Q: What does r2SCAN give for orthorhombic AcClS in Pnma, orthorhombic?
A: The clamped-ion permittivity ε∞ computed with the r2SCAN functional is 4.60.

Q: What does r2SCAN give for tetragonal FeMnNa2P2 in P-4m2, tetragonal?
A: The enthalpy of formation is -0.6 eV/atom.

Q: What does r2SCAN give for rhombohedral HfMgO3 in R-3, rhombohedral?
A: The volumetric mass density is 7.27 g/cm3, the decomposition energy (negative if stable) is 56 meV atom⁻¹ and the cohesive energy is 6.73 eV/atom.

Task: estimate the PBE result for SrTc2O8 in P-3m1.
Answer: net spin moment 0.0 Bohr magnetons per atom

Q: What does r2SCAN+rVV10 give for orthorhombic GeI3Rb in Pna2_1, orthorhombic?
A: The enthalpy of formation is -0.9 eV/atom.

Task: estimate the r2SCAN result for trigonal As2BiI3Te3 in P31m, trigonal.
Answer: clamped-ion permittivity ε∞ computed with the r2SCAN functional 12.24

Q: What does r2SCAN give for orthorhombic Hf2MnO6Sr in Pmc2_1, orthorhombic?
A: The net spin moment is 0.0 Bohr magnetons per atom.

Q: What does r2SCAN give for Fe2SeI4 in C2?
A: The volume is 38 Å³ per atom.